First-principles data

amorphous ZnSnO$_{3}$ with one added Cu atom, charge +1, Fermi level at mid-gap, mean over cells' lowest sites | r²SCAN+rVV10 on r²SCAN geometries (remark: not checked against measurements; a learned potential made the glass) | solution energy relative to bulk Cu: -0.41 eV | E$_{sol}$ (ref. free Cu atom): -4.55 eV
single Cu impurity in phosphosilicate glass at 1 P : 8 Si, charge -1, Fermi level at mid-gap, mean over cells' lowest sites | HSE06 on r²SCAN geometries (remark: not checked against measurements; the glass is a bond-switching model) | E$_{sol}$ (ref. free Cu atom): -0.08 eV
TiN (space group Fm$\bar{3}$m), Pt interstitial defect (Pt$_\text{i}$) | PBEsol on r²SCAN geometries (remark: not checked against measurements; it pushes an atom of N off its site) | solution energy of Pt relative to bulk Pt: 11.05 eV
sp²-bonded a-BN with one extra Li atom, charge +1, Fermi level at mid-gap, mean over cells' lowest sites | PBEsol on r²SCAN geometries (remark: not checked against measurements; the glass is a bond-switching model; the glass settled further in some cells) | solution energy relative to bulk Li: -1.70 eV | E$_{sol}$ (ref. free Li atom): -3.38 eV
TaC (space group Fm$\bar{3}$m), B trapped at a vacancy of C, B next to 6 Ta, including the vacancy's formation, B taken from α-rhombohedral B, removed C referred to the pure element | r²SCAN+rVV10 on rescaled r²SCAN geometries (remark: not checked against measurements) | solution energy without ZPE correction: -0.03 eV
Mo interstitial in a-SiBCN with 8% H, charge +2, Fermi level at mid-gap, mean over cells' lowest sites | r²SCAN+rVV10 on r²SCAN geometries (remark: not checked against measurements; the glass is a bond-switching model; charge or spin leaves the guest in some cells; the guest binds to a flaw of the glass in some cells; the glass settled further in some cells) | solution energy relative to bulk Mo: 2.13 eV | E$_{sol}$ (ref. free Mo atom): -3.86 eV
Al$_{2}$Cu (space group I4/mcm), Sn dopant on a Cu site (Sn$_\text{Cu}$) | optB86b-vdW on r²SCAN geometries (remark: not checked against measurements) | heat of solution of tin (references: bulk Sn and bulk Cu): 1.89 eV
amorphous sp²-bonded BN, one H2 molecule, at one cell's lowest site, centred 2.99 Å from the nearest atom of the undisturbed glass, closest contact H to B 2.95 Å | PBE0-D3(BJ) on r²SCAN+rVV10 geometries (remark: not checked against measurements; the glass is a bond-switching model; for the intact gas, which may also react with the glass) | insertion energy (from the gas phase, negative when bound): -0.19 eV
AlTiN$_{2}$ (space group I4$_{1}$/amd), Ru dopant on an Al site (Ru$_\text{Al}$), an ordered alloy | DFT (r2SCAN) (remark: not checked against measurements) | heat of solution of ruthenium (references: bulk Ru and bulk Al): 3.11 eV
one extra Sb atom in organosilicate glass (SiCOH) with a 1:1 methyl:Si ratio, charge +2, Fermi level at mid-gap, mean over cells' lowest sites | DD-PBE0 on r²SCAN geometries (remark: not checked against measurements; the glass is a bond-switching model) | E$_{sol}$ (ref. free Sb atom): 2.84 eV
amorphous TaN with one added P atom, relaxed from the largest voids, mean over sites | RPBE on r²SCAN geometries (remark: not checked against measurements; a learned potential made the glass; the glass settled further at some sites) | solution energy relative to bulk P: 0.36 eV
amorphous ZrO$_{2}$ with one added Na atom, charge +1, Fermi level at mid-gap, mean over cells' lowest sites | DFT (r2SCAN) (remark: not checked against measurements; a learned potential made the glass) | solution energy relative to bulk Na: -2.32 eV | E$_{sol}$ (ref. free Na atom): -3.40 eV
hydrogen-free silicon oxycarbide glass with 9 atomic percent carbon (simulated as Si$_{42}$C$_{10}$O$_{64}$), one NO molecule, at one cell's lowest site, centred 2.91 Å from the nearest atom of the undisturbed glass, closest contact N to O 2.97 Å | PBE0-D3(BJ) on r²SCAN+rVV10 geometries (remark: not checked against measurements; the glass is a bond-switching model; the search can miss sites where the gas takes an electron or reacts) | insertion energy (from the gas phase, negative when bound): -0.30 eV
WN (space group Pm-3m), Zn on W's site, rich limits set by the pure elements or spontaneous vacancies, ignoring other compounds | DFT (r2SCAN) (remark: not checked against measurements) | solution energy of Zn under W-rich conditions, relative to bulk Zn: 2.70 eV | solution energy of Zn under N-rich conditions, relative to bulk Zn: 1.74 eV
densified glassy SiO$_{2}$, one triplet O2 molecule, at one cell's lowest site, centred 2.96 Å from the nearest atom of the undisturbed glass, closest contact O to O 2.88 Å | r²SCAN on r²SCAN+rVV10 geometries (remark: not checked against measurements; the glass is a bond-switching model; the search can miss sites where the gas takes an electron or reacts) | insertion energy (from the gas phase, negative when bound): -0.06 eV
NbN (space group P$\bar{6}$m2), Al dopant on a Nb site (Al$_\text{Nb}$) | RPBE on r²SCAN geometries (remark: not checked against measurements) | heat of solution of aluminum (references: bulk Al and bulk Nb): 2.40 eV
Ta2AlC (space group P63/mmc), Co on C's site | RPBE on r²SCAN geometries (remark: not checked against measurements) | Co impurity formation energy, referenced to bulk Co and diamond: 4.64 eV
Cu (space group Fm$\bar{3}$m), Cl trapped at a vacancy, Cl next to 12 Cu, including the vacancy's formation, Cl taken from Cl2 gas | RPBE on rescaled r²SCAN geometries (remark: not checked against measurements) | solution energy without ZPE correction: 1.78 eV | energy of solution corrected for zero-point vibrations using r2SCAN frequencies: 1.78 eV
low-k organosilicate glass (SiCOH) with a 1:1 CH3:Si ratio (Si$_{22}$C$_{22}$O$_{33}$H$_{66}$ supercell), one H2 molecule, at one cell's lowest site, centred 2.39 Å from the nearest atom of the undisturbed glass, closest contact H to H 2.47 Å | r²SCAN on r²SCAN+rVV10 geometries (remark: not checked against measurements; the glass is a bond-switching model) | insertion energy (from the gas phase, negative when bound): -0.03 eV
NiSi (space group Pnma), Y dopant on a Ni site (Y$_\text{Ni}$) | optB86b-vdW on r²SCAN geometries (remark: not checked against measurements) | heat of solution of yttrium (references: bulk Y and bulk Ni): 3.26 eV
single Ga impurity in hydrogenated a-SiC with 42% H, charge +1, Fermi level at mid-gap, mean over cells' lowest sites | DD-PBE0 on r²SCAN geometries (remark: not checked against measurements; the glass is a bond-switching model) | E$_{sol}$ (ref. free Ga atom): -0.53 eV
W (space group Im$\bar{3}$m), H trapped at a vacancy, H next to 5 W, including the vacancy's formation, H taken from H2 gas | RPBE on rescaled r²SCAN geometries (remark: not checked against measurements; it has a very soft mode at the vacancy, so its vibrations are rough) | energy of solution corrected for zero-point vibrations using r2SCAN frequencies: 3.07 eV
an extra Li atom in densified amorphous SiO2, charge 0, mean over cells' lowest sites | DFT (r2SCAN) (remark: not checked against measurements; the glass is a bond-switching model; charge or spin leaves the guest in some cells) | solution energy relative to bulk Li: 0.17 eV | E$_{sol}$ (ref. free Li atom): -1.40 eV
IrO2 (space group P42/mnm), interstitial F, most stable site, F next to 2 Ir and 6 O, F taken from HF with release of H2 | RPBE on rescaled r²SCAN geometries (remark: not checked against measurements) | solution energy without ZPE correction: 5.05 eV | energy of solution corrected for zero-point vibrations using r2SCAN frequencies: 5.02 eV
RhSi (space group Pnma), O trapped at a vacancy of Si, O next to 2 Si and 1 Rh, including the vacancy's formation, O taken from H2O with release of H2, removed Si referred to the pure element | PBEsol on rescaled r²SCAN geometries (remark: not checked against measurements) | solution energy without ZPE correction: 4.47 eV | energy of solution corrected for zero-point vibrations using r2SCAN frequencies: 4.25 eV
Nb (space group Im$\bar{3}$m), O trapped at a vacancy, O next to 5 Nb, including the vacancy's formation, O taken from H2O with release of H2 | PBEsol on rescaled r²SCAN geometries (remark: not checked against measurements) | solution energy without ZPE correction: 0.68 eV | energy of solution corrected for zero-point vibrations using r2SCAN frequencies: 0.45 eV
MoSi$_{2}$ (space group I4/mmm), Li dopant on a Si site (Li$_\text{Si}$), rich limits set by the pure elements or spontaneous vacancies, ignoring other compounds | PBEsol on r²SCAN geometries (remark: not checked against measurements; may not be converged with the cell's size) | solution energy of Li under Mo-rich conditions, relative to bulk Li: 0.25 eV | solution energy of Li under Si-rich conditions, relative to bulk Li: 1.15 eV
Al$_{3}$Nb (space group I4/mmm), O trapped at a vacancy of Al, the lowest of the inequivalent Al sites, O next to 4 Al and 1 Nb, including the vacancy's formation, O taken from O2 gas, removed Al referred to the pure element | RPBE on rescaled r²SCAN geometries (remark: not checked against measurements) | solution energy without ZPE correction: 0.43 eV | energy of solution corrected for zero-point vibrations using r2SCAN frequencies: 0.46 eV
Si$_{28}$B$_{6}$P$_{4}$O$_{75}$ glass (a borophosphosilicate with Si, B and P in the atomic proportions 14:3:2), one Ne atom, at one cell's lowest site, centred 2.83 Å from the nearest atom of the undisturbed glass, closest contact Ne to O 2.86 Å | PBE0-D3(BJ) on r²SCAN+rVV10 geometries (remark: not checked against measurements; the glass is a bond-switching model) | insertion energy (from the gas phase, negative when bound): -0.06 eV
an extra Zn atom in amorphous Al3O3N, charge +1, Fermi level at mid-gap, mean over cells' lowest sites | r²SCAN+rVV10 on r²SCAN geometries (remark: not checked against measurements; a learned potential made the glass; the glass settled further in some cells) | solution energy relative to bulk Zn: 2.05 eV | E$_{sol}$ (ref. free Zn atom): 0.37 eV
amorphous silicon nitride with 20 at.% incorporated H (SiN:H, simulated as Si$_{44}$N$_{62}$H$_{26}$), one N2 molecule, at one cell's lowest site, centred 2.13 Å from the nearest atom of the undisturbed glass, closest contact N to H 2.11 Å | r²SCAN+rVV10 (remark: not checked against measurements; the glass is a bond-switching model; for the intact gas, which may also react with the glass) | insertion energy (from the gas phase, negative when bound): 0.43 eV | vibrational zero-point contribution to the solution energy E$_{sol}$: 0.05 eV
amorphous GeS2, one Ar atom, at one cell's lowest site, centred 3.25 Å from the nearest atom of the undisturbed glass, closest contact Ar to Ge 3.40 Å | r²SCAN on r²SCAN+rVV10 geometries (remark: not checked against measurements; a learned potential made the glass) | insertion energy (from the gas phase, negative when bound): 0.03 eV